Computed values

At the r²SCAN level, an O atom (bonded to 3 Ga; 2.97 Å from the defect) at an O vacancy (charge +2; the missing O was bonded to 3 Ga; nearest metals Ga at 1.9 Å, Ga at 2.6 Å, Ga at 2.8 Å, Ga at 3.0 Å and Ga at 3.0 Å) in amorphous ternary oxide containing gallium and zinc in a mole ratio of 5 to 1 (remark: not checked against measurements; a learned potential made the glass; includes a lasting rearrangement of the glass; without the cell's charged background, about 0.2 eV higher per unit of positive charge; with the core hole its sign may differ) shows an initial-state O 1s binding-energy shift (relative to its element's mean in the defect-free film) of -0.44 eV and an initial-state O 1s binding-energy shift (relative to the same atom without the defect) of -0.02 eV.
At the r²SCAN level, an O atom (neighbours Zn at 1.87 Å (which has 4 O), Ga at 1.88 Å (5 O), Zn at 1.95 Å (4 O)) in amorphous ternary oxide containing gallium and zinc in a mole ratio of 2 to 1 (defect-free, melt-quenched sample 8) (remark: not checked against measurements; a learned potential made the glass) shows an initial-state O 1s binding-energy shift (relative to its element's mean in the defect-free film) of -0.59 eV.
At the r²SCAN level, an O atom (bonded to 1 In, 1 Ga and 1 Zn; 3.98 Å from the defect) at an O vacancy (charge +2; the missing O was bonded to 1 In and 2 Ga; nearest metals Ga at 2.4 Å, In at 2.5 Å, Ga at 3.4 Å, In at 3.4 Å and Ga at 3.4 Å) in amorphous In-Ga-Zn oxide (In:Ga:Zn = 2:3:1) (remark: not checked against measurements; a learned potential made the glass; includes a lasting rearrangement of the glass; without the cell's charged background, about 0.2 eV higher per unit of positive charge; with the core hole its sign may differ) shows an initial-state O 1s binding-energy shift (relative to its element's mean in the defect-free film) of 0.04 eV and an initial-state O 1s binding-energy shift (relative to the same atom without the defect) of 0.03 eV.
According to r²SCAN, an O atom (bonded to 2 Ga and 1 Zn; 3.68 Å from the defect) at an O vacancy (charge +2; the missing O was bonded to 1 Ga and 3 Zn; nearest metals Zn at 2.2 Å, Zn at 2.4 Å, Zn at 2.8 Å, Ga at 2.9 Å and Ga at 3.1 Å) in amorphous ternary oxide containing gallium and zinc in a mole ratio of 1 to 5 (remark: not checked against measurements; a learned potential made the glass; includes a lasting rearrangement of the glass; without the cell's charged background, about 0.2 eV higher per unit of positive charge; with the core hole its sign may differ) has an initial-state O 1s binding-energy shift (relative to its element's mean in the defect-free film) of 0.16 eV and an initial-state O 1s binding-energy shift (relative to the same atom without the defect) of 0.15 eV.
According to r²SCAN, an O atom (bonded to 2 In and 1 Ga; 1.83 Å from the defect) at interstitial H (charge +1; as a hydroxyl; nearest metals Ga at 2.6 Å, In at 2.6 Å, In at 2.8 Å, In at 3.0 Å and In at 3.3 Å) in amorphous In-Ga-Zn-O (In:Ga:Zn = 4:1:1) (remark: not checked against measurements; a learned potential made the glass; the structure isn't a minimum in HSE06; includes a lasting rearrangement of the glass; without the cell's charged background, about 0.2 eV higher per unit of positive charge; with the core hole its sign may differ) has an initial-state O 1s binding-energy shift (relative to its element's mean in the defect-free film) of 0.04 eV and an initial-state O 1s binding-energy shift (relative to the same atom without the defect) of 0.34 eV.
At the r²SCAN level, an O atom (bonded to 2 In and 1 Zn; 3.35 Å from the defect) at an O vacancy holding one H (charge -1; as H on metal; the missing O was bonded to 2 In and 2 Zn; nearest metals Zn at 1.8 Å, Zn at 2.0 Å, In at 2.1 Å, In at 2.6 Å and Zn at 3.8 Å) in InGaZnO4 in the amorphous state (remark: not checked against measurements; a learned potential made the glass; it may ionize in a larger cell; metals trap two of the electrons, and in HSE06 such forms are almost never as stable as charge +1; without the cell's charged background, about 0.2 eV higher per unit of positive charge; with the core hole its sign may differ) shows an initial-state O 1s binding-energy shift (relative to its element's mean in the defect-free film) of -0.26 eV and an initial-state O 1s binding-energy shift (relative to the same atom without the defect) of 0.25 eV.
At the r²SCAN level, an O atom (bonded to 3 In and 1 Zn; 3.37 Å from the defect) at an O vacancy (charge +2; the missing O was bonded to 3 In and 1 Zn; nearest metals In at 2.2 Å, In at 2.4 Å, Zn at 2.7 Å, In at 2.7 Å and Zn at 2.9 Å) in amorphous In-Ga-Zn-O (In:Ga:Zn = 3:1:1) (remark: not checked against measurements; a learned potential made the glass; without the cell's charged background, about 0.2 eV higher per unit of positive charge; with the core hole its sign may differ) shows an initial-state O 1s binding-energy shift (relative to its element's mean in the defect-free film) of 0.26 eV and an initial-state O 1s binding-energy shift (relative to the same atom without the defect) of 0.10 eV.
According to r²SCAN, an O atom (bonded to 3 Ga; 2.82 Å from the defect) at an O vacancy holding one H (charge +1; as H on metal; the missing O was bonded to 2 Ga and 1 Zn; nearest metals Ga at 2.1 Å, Zn at 2.3 Å, Ga at 2.4 Å, Ga at 3.0 Å and Zn at 3.2 Å) in amorphous ternary oxide containing gallium and zinc in a mole ratio of 1 to 2 (remark: not checked against measurements; a learned potential made the glass; includes a lasting rearrangement of the glass; without the cell's charged background, about 0.2 eV higher per unit of positive charge; with the core hole its sign may differ) has an initial-state O 1s binding-energy shift (relative to its element's mean in the defect-free film) of 0.16 eV and an initial-state O 1s binding-energy shift (relative to the same atom without the defect) of 0.19 eV.
According to r²SCAN, an O atom (bonded to 4 In; 3.97 Å from the defect) at an O vacancy holding two H (charge 0; as two H on metals; the missing O was bonded to 3 In; nearest metals In at 2.0 Å, In at 2.1 Å, In at 2.2 Å, In at 3.3 Å and Zn at 3.3 Å) in amorphous ternary oxide containing indium and zinc in a mole ratio of 5 to 1 (remark: not checked against measurements; a learned potential made the glass; with the core hole its sign may differ) has an initial-state O 1s binding-energy shift (relative to its element's mean in the defect-free film) of 0.11 eV and an initial-state O 1s binding-energy shift (relative to the same atom without the defect) of 0.10 eV.
At the r²SCAN level, an O atom (bonded to 3 In; 3.83 Å from the defect) at two interstitial H from a split H2 (charge 0; as one H on metal and a hydroxyl; the metals nearest to either H are In at 1.9 Å, In at 2.1 Å, In at 2.6 Å, In at 2.6 Å and In at 3.1 Å) in In2O3 in the amorphous state (remark: not checked against measurements; a learned potential made the glass; includes a lasting rearrangement of the glass; with the core hole its sign may differ) shows an initial-state O 1s binding-energy shift (relative to its element's mean in the defect-free film) of -0.35 eV and an initial-state O 1s binding-energy shift (relative to the same atom without the defect) of -0.16 eV.
According to r²SCAN, an O atom (bonded to 1 In, 1 Ga and 1 Zn; to 1 In, 2 Ga and 1 Zn without the defect; 2.73 Å from the defect) at an O vacancy with one H 2.6 Å away (charge -1; as H on metal; the missing O was bonded to 1 Ga and 3 Zn; the metals nearest to the vacant site are Ga at 1.5 Å, Zn at 1.7 Å, Zn at 1.8 Å, Zn at 3.0 Å and Ga at 3.3 Å) in amorphous In-Ga-Zn-O (In:Ga:Zn = 1:3:2) (remark: not checked against measurements; a learned potential made the glass; metals trap two of the electrons, and in HSE06 such forms are almost never as stable as charge +1; without the cell's charged background, about 0.2 eV higher per unit of positive charge; with the core hole its sign may differ) has an initial-state O 1s binding-energy shift (relative to its element's mean in the defect-free film) of -0.49 eV and an initial-state O 1s binding-energy shift (relative to the same atom without the defect) of -0.17 eV.
At the r²SCAN level, an O atom (bonded to 2 In and 2 Zn; 3.17 Å from the defect) at interstitial H (charge -1; as a hydroxyl; nearest metals Zn at 2.4 Å, Zn at 2.5 Å, Zn at 2.5 Å, Zn at 2.6 Å and In at 3.0 Å) in amorphous In-Zn oxide (In:Zn = 2:1) (remark: not checked against measurements; a learned potential made the glass; it may ionize in a larger cell; metals trap two of the electrons, and in HSE06 such forms are almost never as stable as charge +1; without the cell's charged background, about 0.2 eV higher per unit of positive charge; with the core hole its sign may differ) shows an initial-state O 1s binding-energy shift (relative to its element's mean in the defect-free film) of -0.72 eV and an initial-state O 1s binding-energy shift (relative to the same atom without the defect) of -0.19 eV.
According to r²SCAN, an O atom (bonded to 2 In and 1 Zn; 3.35 Å from the defect) at interstitial H (charge -1; as H on metal; nearest metals Zn at 1.7 Å, Zn at 1.8 Å, In at 3.0 Å, Ga at 3.0 Å and In at 3.2 Å) in amorphous In-Ga-Zn-O (In:Ga:Zn = 2:1:2) (remark: not checked against measurements; a learned potential made the glass; usually not the lowest form at this charge; without the cell's charged background, about 0.2 eV higher per unit of positive charge; with the core hole its sign may differ) has an initial-state O 1s binding-energy shift (relative to its element's mean in the defect-free film) of -0.13 eV and an initial-state O 1s binding-energy shift (relative to the same atom without the defect) of 0.11 eV.
According to r²SCAN, an O atom (neighbours Ga at 1.91 Å (which has 4 O), Zn at 2.06 Å (3 O), Ga at 2.08 Å (5 O), In at 2.16 Å (5 O); 2.48 Å from the defect) at interstitial H (charge -1; as H on metal; nearest metals Zn at 1.6 Å, Ga at 1.8 Å, Ga at 2.4 Å, Ga at 2.8 Å and Ga at 2.9 Å) in amorphous In-Ga-Zn-O (In:Ga:Zn = 1:4:1) (remark: not checked against measurements; a learned potential made the glass; usually not the lowest form at this charge; includes a lasting rearrangement of the glass; without the cell's charged background, about 0.2 eV higher per unit of positive charge; with the core hole its sign may differ) has an initial-state O 1s binding-energy shift (relative to its element's mean in the defect-free film) of 0.12 eV and an initial-state O 1s binding-energy shift (relative to the same atom without the defect) of -0.63 eV.
At the r²SCAN level, an O atom (bonded to 3 Ga; to 4 Ga without the defect; 2.95 Å from the defect) at an O vacancy (charge 0; the missing O was bonded to 3 Ga; nearest metals Ga at 1.5 Å, Ga at 1.8 Å, Ga at 2.4 Å, Ga at 2.9 Å and In at 3.6 Å) in amorphous In-Ga oxide (In:Ga = 1:5) (remark: not checked against measurements; a learned potential made the glass; with the core hole its sign may differ) shows an initial-state O 1s binding-energy shift (relative to its element's mean in the defect-free film) of 0.49 eV and an initial-state O 1s binding-energy shift (relative to the same atom without the defect) of 0.14 eV.
At the r²SCAN level, an O atom (bonded to 1 In and 2 Ga; 3.22 Å from the defect) at interstitial H (charge +1; as a hydroxyl; nearest metals Ga at 2.4 Å, Ga at 2.5 Å, Ga at 2.5 Å, Ga at 2.6 Å and In at 3.2 Å) in amorphous ternary oxide containing indium and gallium in a mole ratio of 1 to 1 (remark: not checked against measurements; a learned potential made the glass; without the cell's charged background, about 0.2 eV higher per unit of positive charge; with the core hole its sign may differ) shows an initial-state O 1s binding-energy shift (relative to its element's mean in the defect-free film) of -0.28 eV and an initial-state O 1s binding-energy shift (relative to the same atom without the defect) of 0.00 eV.
At the r²SCAN level, an O atom (bonded to 1 In and 3 Zn; 3.07 Å from the defect) at an O vacancy holding two H (charge +2; as one H on metal and a hydroxyl; the missing O was bonded to 3 In and 1 Zn; nearest metals In at 2.0 Å, Zn at 2.3 Å, In at 2.4 Å, In at 2.8 Å and Zn at 2.8 Å) in amorphous In-Ga-Zn-O (In:Ga:Zn = 2:1:3) (remark: not checked against measurements; a learned potential made the glass; without the cell's charged background, about 0.2 eV higher per unit of positive charge; with the core hole its sign may differ) shows an initial-state O 1s binding-energy shift (relative to its element's mean in the defect-free film) of -0.48 eV and an initial-state O 1s binding-energy shift (relative to the same atom without the defect) of 0.18 eV.
At the r²SCAN level, an O atom (bonded to 3 Ga; 3.05 Å from the defect) at interstitial H (charge -1; as H on metal; nearest metals Ga at 1.6 Å, Ga at 2.5 Å, Ga at 3.0 Å, Ga at 3.2 Å and Ga at 3.3 Å) in Ga2O3 in the amorphous state (remark: not checked against measurements; a learned potential made the glass; usually not the lowest form at this charge; includes a lasting rearrangement of the glass; without the cell's charged background, about 0.2 eV higher per unit of positive charge; with the core hole its sign may differ) shows an initial-state O 1s binding-energy shift (relative to its element's mean in the defect-free film) of -0.20 eV and an initial-state O 1s binding-energy shift (relative to the same atom without the defect) of -0.14 eV.
At the r²SCAN level, an O atom (bonded to 3 In; 3.10 Å from the defect) at an O vacancy holding one H (charge -1; as H on metal; the missing O was bonded to 2 In and 1 Ga; nearest metals In at 2.0 Å, In at 2.1 Å, Ga at 2.1 Å, Zn at 2.7 Å and Zn at 3.2 Å) in amorphous In-Ga-Zn-O (In:Ga:Zn = 2:1:1) (remark: not checked against measurements; a learned potential made the glass; it may ionize in a larger cell; metals trap two of the electrons, and in HSE06 such forms are almost never as stable as charge +1; without the cell's charged background, about 0.2 eV higher per unit of positive charge; with the core hole its sign may differ) shows an initial-state O 1s binding-energy shift (relative to its element's mean in the defect-free film) of 0.23 eV and an initial-state O 1s binding-energy shift (relative to the same atom without the defect) of -0.14 eV.
According to r²SCAN, an O atom (bonded to 1 In and 2 Zn; 3.74 Å from the defect) at an O vacancy (charge 0; the missing O was bonded to 1 In and 2 Zn; nearest metals Zn at 1.4 Å, Zn at 1.7 Å, In at 1.9 Å, Zn at 3.4 Å and Zn at 3.5 Å) in amorphous ternary oxide containing indium and zinc in a mole ratio of 1 to 1 (remark: not checked against measurements; a learned potential made the glass; with the core hole its sign may differ) has an initial-state O 1s binding-energy shift (relative to its element's mean in the defect-free film) of -0.38 eV and an initial-state O 1s binding-energy shift (relative to the same atom without the defect) of 0.01 eV.
At the r²SCAN level, an O atom (bonded to 1 Ga and 2 Zn; to 2 Ga and 1 Zn without the defect; 3.49 Å from the defect) at interstitial H (charge +1; as a hydroxyl; nearest metals Ga at 2.5 Å, Zn at 2.6 Å, Ga at 2.7 Å, In at 2.7 Å and In at 2.8 Å) in amorphous In-Ga-Zn oxide (In:Ga:Zn = 1:1:2) (remark: not checked against measurements; a learned potential made the glass; includes a lasting rearrangement of the glass; without the cell's charged background, about 0.2 eV higher per unit of positive charge; with the core hole its sign may differ) shows an initial-state O 1s binding-energy shift (relative to its element's mean in the defect-free film) of 0.12 eV and an initial-state O 1s binding-energy shift (relative to the same atom without the defect) of 0.29 eV.
At the r²SCAN level, an O atom (bonded to 2 Ga and 1 Zn; 3.19 Å from the defect) at an O vacancy with one H 2.2 Å away (charge -1; as H on metal; the missing O was bonded to 1 Ga and 3 Zn; the metals nearest to the vacant site are Zn at 1.5 Å, Zn at 1.9 Å, Zn at 2.1 Å, Ga at 2.3 Å and Ga at 3.4 Å) in amorphous ternary oxide containing gallium and zinc in a mole ratio of 1 to 1 (remark: not checked against measurements; a learned potential made the glass; the structure isn't a minimum in HSE06; metals trap two of the electrons; without the cell's charged background, about 0.2 eV higher per unit of positive charge; with the core hole its sign may differ) shows an initial-state O 1s binding-energy shift (relative to its element's mean in the defect-free film) of -0.22 eV and an initial-state O 1s binding-energy shift (relative to the same atom without the defect) of -0.09 eV.
According to r²SCAN, an O atom (bonded to 1 In, 1 Ga and 1 Zn; 2.90 Å from the defect) at an O vacancy (charge 0; the missing O was bonded to 1 In, 1 Ga and 2 Zn; nearest metals Zn at 1.6 Å, Zn at 1.7 Å, In at 2.2 Å, Ga at 2.4 Å and Zn at 2.8 Å) in amorphous In-Ga-Zn-O (In:Ga:Zn = 1:3:6) (remark: not checked against measurements; a learned potential made the glass; with the core hole its sign may differ) has an initial-state O 1s binding-energy shift (relative to its element's mean in the defect-free film) of -0.19 eV and an initial-state O 1s binding-energy shift (relative to the same atom without the defect) of 0.14 eV.